(131) Sc6O5N surface in C2/m by r2SCAN -> work function 2.47 eV
Ag3In8Ga in P422, (110) surface by r2SCAN -> work function 4.15 eV
Y2AsN in R-3m, (10-14) surface by r2SCAN -> work function 3.59 eV
CdAl3Sb4 in I-42m, (103) surface by r2SCAN -> work function 5.07 eV
(011) ordered LiIn0.5Al0.5 surface in Pmma by r2SCAN -> work function 3.17 eV
(0001) Hg2In4Pb3 surface in P-3m1 by r2SCAN -> work function 3.98 eV
(10-10) Ti5Sb3 surface in P6_3/mcm by r2SCAN -> work function 4.30 eV
(10-10) PdPo surface in P6_3/mmc by r2SCAN -> work function 4.55 eV
(3-2-12) Ti6NbN7 surface in R-3 by r2SCAN -> work function 2.78 eV
(112) NH4WO3 surface in P-4m2 by r2SCAN -> work function 3.59 eV
Zr2CN in P4/mmm, (110) surface by r2SCAN -> work function 2.85 eV
(0001) La5Ge3N surface in P6_3/mcm by r2SCAN -> work function 2.37 eV
Ti2Ta in I4/mmm, (110) surface by LDA -> work function 4.76 eV
(112) CaRhIn2 surface in Cmcm by r2SCAN -> work function 3.83 eV
(21-30) TiMo2 surface in P-3m1 by r2SCAN -> work function 4.20 eV
(210) CsCl-type FeCo surface by r2SCAN -> work function 4.33 eV
YTc2 in P63/mmc, (10-10) surface by r2SCAN -> work function 3.11 eV
(110) LaMnB4 surface in Cmmm by r2SCAN -> work function 3.23 eV
(0001) Nb2SnB surface in P6_3/mmc by PBEsol -> work function 4.71 eV
TaVMn2 in Fm-3m, (110) surface, no spin by r2SCAN -> work function 4.75 eV
(001) HoScPd surface in Pnma by r2SCAN -> work function 2.81 eV
TiNiP in Pnma, (210) surface, no spin by r2SCAN -> work function 4.30 eV
Sc3Si5 in P-62m, (20-21) surface by r2SCAN -> work function 4.03 eV
(001) Re2Al surface in I4/mmm by r2SCAN -> work function 4.15 eV